Computed values

The complex formed by H at an interstitial site and a Ge-for-Al substitution in wurtzite aluminum nitride was studied in DFT-HSE06, where its metastable trap level E$_t$ − E$_v$ (2-/-) equals 4.67 eV and its metastable trap depth E$_c$ − E$_t$ (2-/-) equals 0.93 eV.
Within DFT-r2SCAN, a random substitutional alloy of Sr$_{0.619}$Ba$_{0.381}$TiO$_3$ (#221) (remark: The cell didn't keep the structure that is given, since the atoms of one kind of site moved 0.09 Å together, so its values are those of a distorted form) is found to have a ΔH$_f$ of -3.43 eV atom⁻¹.
Within DFT-r2SCAN, a neutral C vacancy in 3C-SiC (F-43m) (C-rich) is found to have a change in net magnetic moment of 0.0 μB.
The (01$\bar{1}$5) face of Sr$_3$Cr$_2$O$_8$ (#166) (terminated by O over 2 O) was studied in DFT-r2SCAN, where its electron work function equals 4.02 eV.
WCoSr2O6 (P-1) was studied in r2SCAN+U, where its minimum tungsten–oxygen bond distance d$_{min}$ equals 1.92 Å, its minimum cobalt–oxygen bond distance d$_{min}$ equals 2.08 Å and its minimum strontium–oxygen bond distance d$_{min}$ equals 2.52 Å.
Within DFT-HSE06, Al on Si's site next to Se on Si's site in diamond cubic Si (Fd-3m) is found to have a binding energy (isolated defects minus complex) for Fermi level at the valence band maximum of 1.50 eV, a binding energy (isolated defects minus complex) for Fermi level in the middle of the gap of 1.46 eV, a binding energy (isolated defects minus complex) for Fermi level at the conduction band minimum of 0.87 eV and a binding energy (isolated defects minus complex) for neutral pair from neutral constituents of 2.01 eV.
The (11-20) surface of BaZn(BO3)F (P-6) (ending in O over BaZnBF, from the bulk band edges) was studied in DFT-HSE06, where its E$_{vac}$ − E$_{VBM}$ equals 7.52 eV.
Within DFT-r2SCAN, the (100) face of Ba$_5$Sr$_4$ (#139) (terminated by Sr over 2 Ba and BaSr$_2$) is found to have a surface energy γ of 0.44 J m⁻².